Computed values

The point defect H_i in Br3 Li6 N1 in Ibca was studied in DD-RSH-CAM, where its transition level above valence band (+1/-1) equals 3.55 eV and its transition level below conduction band (+1/-1) equals 1.39 eV. Within r2SCAN, Ca1 In2 Y3 (001) in Pmma (outermost layer YIn, subsurface YIn and 2 Y) is found to have a work function of 3.31 eV. Cu1 Pd3 Sc4 (110) in P4/mmm (outermost layer Cu1 Pd3 Sc4, subsurface Cu1 Pd3 Sc4) was studied in r2SCAN, where its outer atoms move out from slab middle (Sc) equals 0.01 Å, its outer atoms move out from slab middle (Pd) equals -0.22 Å and its outer atoms move out from slab middle (Cu) equals -0.27 Å. Si on Al's site next to Zr on Al's site in wurtzite AlN in P63mc was studied in r2SCAN, where its binding energy (positive if they attract) (Si_Al(+1) + Zr_Al(+1) → Si_Al–Zr_Al(+2)) equals -0.47 eV, its binding energy (positive if they attract) (Si_Al(+1) + Zr_Al(0) → Si_Al–Zr_Al(+1)) equals 0.22 eV and its binding energy (positive if they attract) (Si_Al(+1) + Zr_Al(-1) → Si_Al–Zr_Al(0)) equals 0.76 eV.